Calculated properties

| compound | theory | remark | result |
|---|---|---|---|
| Co grown pseudomorphically on V(110) | r2SCAN+rVV10 | this method missed its lab check on wetting; the slab's magnetism may be an artefact; the reference is hcp Co, though this method puts fcc lower | energy per atom to add monolayer 2 from the unstrained bulk metal 0.09 eV; energy per atom to add monolayer 3 from the unstrained bulk metal 0.07 eV |
| one H atom on free-standing monolayer h-BN with a four-atom hole (one N and its three neighbours) whose 6 rim atoms are replaced by O | rev-vdW-DF2 on r2SCAN+rVV10 geometries | r2SCAN+rVV10 missed the one such barrier measured; partly strain, at r2SCAN+rVV10's lattice constant | barrier to pass through the sheet from where it lands 0.14 eV; energy relative to the free atom (at the transition state for passing through) 0.07 eV; energy relative to ½ H2 (at the transition state for passing through) 2.49 eV; energy relative to an adatom on the pristine sheet (at the transition state for passing through) 0.14 eV |